DFT results

## rhombohedral Al2Ga2Rh3 (space group R-3m), Zn_Al center, 1/8 substitution
HSE12s+SOC results
electronic DOS in a window of about ±0.4 eV centered on the Fermi energy: 0.354 states/eV per atom

## In4GaP4As (space group Imm2), (010) surface, 4.1 Å film
r²SCAN results
valence band maximum below the vacuum level: 5.4 eV

## TiSiO4 (space group P-421m)
r²SCAN results
conduction-band effective mass: 2.28 m_0

## trigonal MoTiW2Te8 (space group P3m1)
LDA results
electronic DOS in a window of about ±0.4 eV centered on the Fermi energy: 0.277 states/eV per atom

## tetragonal PtIr2 (space group I4/mmm), (100)-oriented surface, 9.6 Å thick film
HSEsol+SOC results
work function φ: 5.1 eV

## tetragonal Sr5Ge3 (space group I4/mcm), Ga_Ge center (8-fold site), 1/12 substitution
HSE06 results
electronic DOS in a window of about ±0.4 eV centered on the Fermi energy: 0.487 states/eV per atom

## monoclinic ScSbS3 (space group P2_1/m), sheet, 2-layer
EV93 results
hole effective mass (harmonic mean over directions): 0.714 m_0

## CaPtPdGa2 (space group I-4m2), Ge substituting for Ga, 1 in 10
HISS results
electronic DOS in a window of about ±0.4 eV centered on the Fermi energy: 0.376 states/eV per atom